W$_2$Se$_3$S [Cm, No. 8]
functional: PBE+D3(BJ)
V/N: 19 Å³ per atom

potassium tetrachloroplatinate(II) [P4/mmm, No. 123], bromine dopant on a chlorine site, 1 of 16 replaced
functional: r²SCAN
calculated widest DOS gap near the Fermi level E$_F$: 2.126 eV
calculated energy gap between occupied and unoccupied states: 2.126 eV

TaMoS$_4$ [P$\bar{6}$m2, No. 187], arsenic dopant on a sulfur site (next to 3 Ta), -1.2% equibiaxial strain parallel to (0001), As doping level 6.25%
functional: PBE+D3(BJ)
a-axis length: 3.188 angstrom
unit-cell edge length c: 12.15 angstrom
average nearest-neighbor distance at the 3-coordinate dopant site: 2.654 angstrom
volume change per atom: 0.995 %

Ga$_2$AlAs$_3$ [P1, No. 1], neutral aluminum-site vacancy (site 1 of 2), 24 atoms/cell
functional: LDA
calculated widest DOS gap near the Fermi level E$_F$: 0.348 eV
calculated energy gap between occupied and unoccupied states: 0.000 eV

Mg$_3$CdO$_4$ [Pm$\bar{3}$m, No. 221]
functional: r2SCAN+D4
remark: doubtful: it includes the strain energy of another functional's geometry
mixing energy relative to CdO and MgO in the Fm$\bar{3}$m structure: 154.8 meV/atom

HgZnSe$_2$ (11$\bar{2}$0) [P3m1, No. 156], 8.3 Å thin film
functional: HSE06
conduction band minimum below the vacuum level: 4.1 eV

Hf$_2$Zr$_2$CN$_3$ [R3m, No. 160], oxygen dopant on a nitrogen site (next to 6 Zr), 1 of 12 replaced
functional: r²SCAN
N(E) within ~0.4 eV of E$_F$: 0.258 states/eV per atom

ScAg, (110)-oriented film, approximately 10 Å thick, with Li on the outermost Sc sites
functional: PBEsol
N(E) within ~0.2 eV of E$_F$: 0.556 states/eV per atom

yttrium orthoaluminate [R32, No. 155]
functional: TASK
calculated widest DOS gap near the Fermi level E$_F$: 6.094 eV
calculated energy gap between occupied and unoccupied states: 6.094 eV

Mo$_6$InAs [Pm$\bar{3}$, No. 200], neutral arsenic-site vacancy, 32 atoms/cell
functional: PBE
N(E) within ~0.4 eV of E$_F$: 0.563 states/eV per atom

infinite-layer CaCuO$_2$, strontium dopant on a calcium site, 1 of 8 replaced
functional: PBE
N(E) within ~0.4 eV of E$_F$: 0.184 states/eV per atom

silicon disulfide, (110)-oriented film, approximately 10 Å thick, with Se on the outermost S sites
functional: HSE06@PBE
conduction band minimum below the vacuum level: 3.9 eV

Pd$_4$GeSi$_3$ [R3, No. 146]
functional: PBE
N(E) within ~0.4 eV of E$_F$: 0.364 states/eV per atom

iron(II) aluminate [Fd$\bar{3}$m, No. 227], neutral interstitial lithium, 28 atoms/cell
functional: PBE
remark: doubtful
N(E) within ~0.4 eV of E$_F$: 0.374 states/eV per atom

TiVTe4 [P2/m], sheet, 2 layers
functional: PBE+D3(BJ)
E$_{vac}$ − E$_F$: 4.8 eV

o-hafnia (100) [Pca2$_1$, No. 29], 7.9 Å thin film
functional: SevenNet-l3i5+D3(BJ) (machine-learned potential)
surface energy γ: 1.5 J m⁻²